{"compound": "OH-terminated amorphous InGaZnO4 (6.9 OH nm⁻²)", "system": "Zr atom (in C6H16N2Zr; bonded to 2 N, and to 2 O of the surface) of the adsorbed product of the step O-H* + O-Zr(NEtMe)3* → (O)2Zr(NEtMe)2* + HNEtMe (earlier: Zr(NEtMe)4 binds at O-H and loses NEtMe as HNEtMe), adsorption density 0.86 nm⁻²", "method": "r2SCAN+rVV10", "remark": "one small patch, and a learned potential made the glass; the surface is metastable, as it has a lower form; the product may have lower forms", "smallest bond length d(Zr–N) [Å]": 2.06, "largest bond length d(Zr–N) [Å]": 2.09, "zirconium–oxygen bond distance to the surface [Å]": 1.95, "height h above the top non-H atom of the adsorbate-free slab [Å]": 0.9}